Simulation summary

* Tl₂GaGe₂Si₂BO₁₂ in C2/c, (001) slab: r2SCAN surface energy 0.68 J/m2
* ZnBeS₂ in I-42d, (110) slab: r2SCAN+rVV10 surface energy 0.76 J/m2
* BaAs₂O₆ in P-31m, (20-21) slab: r2SCAN surface energy 0.68 J/m2
* Rb₂CdGeTe₄ in Fddd, (021) slab: r2SCAN+rVV10 surface energy 0.25 J/m2
* NF₃ in P6₃, (10-11) slab: r2SCAN+rVV10 surface energy 0.08 J/m2
* MgCo in Fd-3m, (111) surface: r2SCAN surface energy 1.15 J/m2
* BiTe in Fm-3m, (210) surface: r2SCAN+rVV10 surface energy 0.30 J/m2
* NaSbTe₂ in Fd-3m, (311) slab: r2SCAN+rVV10 surface energy 0.41 J/m2
* CdZnO2 in Pmc21, (110) surface: r2SCAN surface energy 1.00 J/m2
* NaAlSbAs₃ in Pnma, (103) slab: r2SCAN+rVV10 surface energy 0.73 J/m2
* CuBe2BS4 in I-4, (103) surface: r2SCAN surface energy 0.72 J/m2
* Cs₂HgZn₂SiTe₆ in C2/c, (10-1) slab: r2SCAN+rVV10 (remark: perhaps lowered by a distortion) surface energy 0.32 J/m2
* ZnMoN₂ in P6₃mc, (0001) slab: r2SCAN+rVV10 surface energy 2.50 J/m2
* NaGeN in R3m, (11-26) slab: r2SCAN+rVV10 (remark: may be polar) surface energy 1.17 J/m2
* (SF₃)(BF₄) in P-4, (111) slab: r2SCAN+rVV10 surface energy 0.11 J/m2
* CdGa₂O₄ in R3m, (01-12) slab: PBEsol (remark: may be polar) surface energy 1.05 J/m2
* KBa₃AgHgBi₂ in Pmm2, (021) slab: r2SCAN+rVV10 surface energy 0.53 J/m2
* BeAs₂ in C2/c, (10-1) slab: r2SCAN surface energy 0.84 J/m2
* Nb₂WO₃ in P4/mmm, (210) slab: r2SCAN surface energy 1.90 J/m2
* Ni₄BeSi in P4/mmm, (100) slab, no spin: r2SCAN surface energy 2.60 J/m2
* PbHgSe₂ in P3m1, (01-12) slab: r2SCAN+rVV10 surface energy 0.38 J/m2
* PmCu₂BS₄ in P3₁21, (11-21) slab: r2SCAN surface energy 0.64 J/m2
* TaMo in P4/nmm, (114) slab: r2SCAN surface energy 3.19 J/m2
* SrMo₂O₇ in P2₁/c, (001) slab: r2SCAN surface energy 0.16 J/m2
* Ga₂OF₄ in P-1, (011) slab: r2SCAN surface energy 0.54 J/m2
* CTe₂ in Cmce, (111) slab: r2SCAN+rVV10 surface energy 0.15 J/m2
* KAuO2 in Cmce, (010) surface: r2SCAN surface energy 0.45 J/m2
* BaZn₂N₂ in I4₁/amd, (101) slab: r2SCAN surface energy 0.82 J/m2
* V₂CrMnSi in Cm, (10-3) slab: r2SCAN surface energy 2.26 J/m2
* Li₈Al₁₆Nb₅V₃N₃₂ in P1, (101) slab: r2SCAN surface energy 1.84 J/m2
* LiSc7B8O4 in P-3m1, (0001) surface: r2SCAN surface energy 0.86 J/m2
* Ba2ZrTe2Se2 in Pbam, (111) surface: r2SCAN+rVV10 surface energy 0.55 J/m2